neutral Nb atom interacting with a neutral Pt atom in vacuum, lowest-lying state found, central collision (b = 0), energy in the centre-of-mass frame; scalar-relativistic ωB97M-V (remark: not checked against measurements; lacks spin-orbit coupling, which matters here); minimum approach distance at an energy of 1 eV: 1.765 Å; minimum approach distance at an energy of 3 eV: 1.708 Å; minimum approach distance at an energy of 10 eV: 1.584 Å; minimum approach distance at an energy of 30 eV: 1.410 Å; minimum approach distance at an energy of 100 eV: 1.178 Å
polar orthorhombic HfO2 (space group 29) with a cation-site Zr fraction of 75%, zero stress, single Zr24Hf8O64 SQS, homogeneous polarization switching via Pbcm, O ions crossing the cation planes; r2SCAN+rVV10; cell volume per cation at the saddle point: 32.84 Å^3; calculated band-gap energy (at the transition state): 4.57 eV
gas-phase dissociative electron attachment e⁻ + isoprene → CH2CHCCH2⁻ + CH3, parent molecule: 2-methyl-1,3-butadiene; r2SCAN-D4//ωB97X-D3(BJ) (remark: not checked against measurements); thermochemical reaction threshold ΔE(0 K): 2.90 eV
CHCCH(ads) on W(110); rev-vdW-DF2 (remark: this method missed its lab check); ΔE_form (ref. CH4(g) and H2(g)): 1.76 eV
a-Ga-Zn-O (cation ratio Ga:Zn = 1:5), Ga atom (neighbours O at 1.86, 1.86 and 1.87 Å; nearest metal Zn at 2.96 Å; 1.63 Å from the defect) with the most spin in its sphere at an O vacancy (charge +1; the missing O was bonded to 2 Ga and 1 Zn; nearest metals Ga at 1.6 Å, Zn at 2.0 Å, Ga at 2.9 Å, Zn at 3.0 Å and Ga at 3.4 Å); LAK on r2SCAN geometries (remark: a learned potential made the glass; this form is never the stable one in HSE06); local s spin magnetization inside the PAW sphere: 0.102 electrons; p-projected spin density integrated over the atomic PAW sphere: 0.103 electrons; d component of the site-projected spin magnetisation (PAW sphere): 0.006 electrons
gas-phase reaction SnMe3(NHEt) → SnMe3 + NHEt; r2SCAN-D4//PBE0-D3(BJ) (remark: not checked against measurements); bond dissociation enthalpy at 298 K: 264.3 kJ mol⁻¹
wurtzite GaN, (Sn(Ga) + V(N)) complex, net magnetization 0 μB (q = +2), 1 μB (q = +1); r²SCAN (remark: such values missed their lab check); reorganization energy in charge state +2, from the optimized geometry of charge state +1: 0.69 eV; Huang–Rhys factor on the q = +2 potential energy surface, starting from the q = +1 structure: 26; energy of the effective phonon mode at charge +2, 1D configuration coordinate for the +2/+1 transition: 23 meV; energy of the effective phonon mode at charge +1, 1D configuration coordinate for the +2/+1 transition: 23 meV; emission bandwidth at 0 K for hole capture by a center of charge +1: 0.38 eV
amorphous In-Ga-Zn oxide (In:Ga:Zn = 5:1:6), O vacancy (charge +1; the missing O was bonded to 3 In and 1 Zn; nearest metals Zn at 1.8 Å, In at 2.3 Å, In at 2.5 Å, In at 2.8 Å and In at 2.9 Å); HSE06 on r2SCAN geometries (remark: not checked against measurements; a learned potential made the glass; it may ionize in a larger cell; this form is never the stable one in HSE06); standard deviation of the full EPR spectrum due to In, Ga and H hyperfine splittings: 138.5 mT; square root of the second central moment of the full EPR spectrum due to In, Ga and H hyperfine interactions without the nucleus contributing most: 19.1 mT; spin-density participation ratio normalised to a cell of about 160 atoms: 0.069
Mo((CH3)3CN)2(N(CH3)2) adsorbed on Mo(111); RPBE//rev-vdW-DF2 (remark: the same calculation in rev-vdW-DF2 missed its lab check); formation energy referenced to solid Mo and gas-phase CH4, NH3 and H2: 8.29 eV
amorphous Ga-Zn oxide (Ga:Zn = 1:1), Zn atom (neighbours O at 1.90, 1.98 and 1.99 Å; nearest metal Zn at 2.91 Å; 1.93 Å from the defect) with the most spin in its sphere at an O vacancy (charge +1; the missing O was bonded to 1 Ga and 2 Zn; nearest metals Ga at 1.6 Å, Zn at 1.9 Å, Zn at 1.9 Å, Zn at 3.4 Å and Zn at 3.5 Å); r²SCAN (remark: a learned potential made the glass; this form is never the stable one in HSE06); local s spin magnetization inside the PAW sphere: 0.053 electrons; p-projected spin density integrated over the atomic PAW sphere: 0.052 electrons; d component of the site-projected spin magnetisation (PAW sphere): 0.005 electrons
Sr-doped polar orthorhombic Hf0.25Zr0.75O2 (Pca2₁) with Sr on 3.12% of cation sites and charge-compensating vacancies on 1.56% of O sites, 0 GPa, Zr24Hf7SrO63 quasirandom supercell, single configuration; r2SCAN+rVV10; mass density ρ: 6.928 g/cm³; effective phonon frequency of the polar modes: 302 cm^-1
neutral Zn atom interacting with a neutral Y atom in vacuum, most stable electronic state found, E = 0 for the dissociated atoms; scalar-relativistic MP2 (remark: not checked against measurements; less sure, as one determinant describes the pair poorly); V(r = 1.8 Å): 6.247 eV; V(r = 2.4 Å): 0.909 eV
α-Al2O3 (R-3c), Zn migration by the vacancy mechanism, path: the lowest for long-range travel along one line, on Al's site, paired with a vacancy of Al, charge -4; r²SCAN (remark: the pair may not be bound; a rival form or path lies close; not checked against measurements); activation volume for migration (positive when the barrier increases with pressure): 4.3 Å^3; strain derivative of the migration barrier for biaxial strain in the (001) plane (tensile positive): -148 meV/%; minimum strain derivative of the migration barrier over orientations, uniaxial stress along [100] (tensile strain positive): -153 meV/%; max. dE_m/dε over orientations (uniaxial stress ∥ [100], tensile ε > 0): 34 meV/%
dissociation of adsorbed CH3CH(CH3)O into adsorbed CH3C(CH3)O and H on Ru(0001); harmonic transition-state theory on RPBE//rev-vdW-DF2; log10 kf(200 °C) in s⁻¹: 4.4; log10 kf(300 °C) in s⁻¹: 5.9; log10 kf(400 °C) in s⁻¹: 7.0; log10 of the reverse rate coefficient in s⁻¹ per surface site at 300 °C, for unit coverages of the reacting species: 8.2
amorphous phase of In-Ga-Zn-O with 1:3:2 cation stoichiometry, O atom (bonded to 1 In, 1 Ga and 1 Zn; 3.60 Å from the defect) at interstitial H (charge +1; as a hydroxyl; nearest metals Ga at 2.4 Å, Ga at 2.5 Å, Ga at 2.5 Å, Ga at 2.7 Å and In at 3.2 Å); r²SCAN (remark: such values missed their lab check; a learned potential made the glass); ¹⁷O C_Q: -5.46 MHz; quadrupolar asymmetry parameter ηQ: 0.82
elementary step CNH* → NH* + C* on NiSi2(111) with Si termination; harmonic transition-state theory on r2SCAN+rVV10//rev-vdW-DF2 (remark: the same calculation in rev-vdW-DF2 missed its lab check on barriers; the surface itself rearranges); log10 kf(200 °C) in s⁻¹: -6.9; log10 kf(300 °C) in s⁻¹: -3.4; log10 kf(400 °C) in s⁻¹: -1.0
α-cristobalite SiO2(101) with 4.9 Si-H per nm², surface O atom (bonded to 2 Si; 0.4 Å below the surface's top heavy atom; one of 16 alike); HSE06 ΔSCF on r2SCAN+rVV10 geometries (remark: its lab check passed, but had no case like this); binding energy Eb of the oxygen 1s level with respect to the vacuum level on a scale anchored to one measured peak: 537.70 eV; XPS chemical shift of O 1s from the substrate component: 0.07 eV
amorphous In-Ga-Zn oxide (In:Ga:Zn = 2:1:1), Ga atom (bonded to 4 O; to 5 O without the defect; 2.37 Å from the defect) at an O vacancy (charge 0; the missing O was bonded to 3 In and 1 Ga; nearest metals In at 1.5 Å, In at 1.9 Å, Ga at 2.4 Å, In at 2.8 Å and Zn at 3.2 Å); LAK on r2SCAN geometries (remark: such values missed their lab check; a learned potential made the glass; includes a lasting rearrangement of the glass); ⁷¹Ga NMR quadrupolar coupling parameter C_Q: 18.9 MHz
one Pt atom adsorbed on 6% biaxially tensile-strained free-standing monolayer h-BN with a single B vacancy, at its adsorption site; r2SCAN+rVV10 (remark: this method missed its lab check); atom-to-midplane distance of the sheet: 0.69 Å
Mn segregated at the Σ3 (112)[1-10] symmetric tilt grain boundary in fcc Cu, solute on the Cu site 2.5 Å away from the interface plane, boundary area of 0.63 nm² per solute atom; r²SCAN (remark: this method missed its lab check); segregation energy from substitutional solution in bulk copper (negative when the solute is bound): 0.02 eV
gas-phase reaction Ti(NHtBu)(OMe)3 → Ti(NH2)(OMe)3 + Me2C=CH2; transition-state theory on PBE0-D3(BJ) (remark: not checked against measurements); lg(k∞/s⁻¹) at T = 200 °C: -17.6; lg(k∞/s⁻¹) at T = 300 °C: -12.1; lg(k∞/s⁻¹) at T = 400 °C: -8.3
180° domain wall on the (11-20) plane in wurtzite Zn0.750Ca0.250O, armchair polarity-inversion boundary, single sample of random alloy occupancy over 240 sites; r2SCAN+rVV10; monodomain lattice parameter a: 3.367 Å; c-axis length of the single-domain crystal: 5.217 Å
an isolated pair of neutral Ba and Pt atoms, lowest electronic state found, head-on collision, by centre-of-mass energy; scalar-relativistic Hartree-Fock (remark: not checked against measurements); minimum approach distance at an energy of 300 eV: 1.033 Å; minimum approach distance at an energy of 1000 eV: 0.778 Å; minimum approach distance at an energy of 3000 eV: 0.572 Å
amorphous phase of In-Ga-Zn-O with 2:1:3 cation stoichiometry, In atom (neighbours O at 2.11, 2.12, 2.15, 2.21, 2.25 and 2.39 Å; nearest metal Zn at 2.93 Å; 5.15 Å from the defect) at an O vacancy (charge +1; the missing O was bonded to 1 In, 1 Ga and 2 Zn; nearest metals Ga at 1.8 Å, Zn at 2.2 Å, Zn at 2.3 Å, In at 2.5 Å and Zn at 3.5 Å); HSE06 on r2SCAN geometries (remark: a learned potential made the glass; this form is never the stable one in HSE06); local s spin magnetization inside the PAW sphere: 0.001 electrons; p-projected spin density integrated over the atomic PAW sphere: 0.001 electrons; d component of the site-projected spin magnetisation (PAW sphere): 0.001 electrons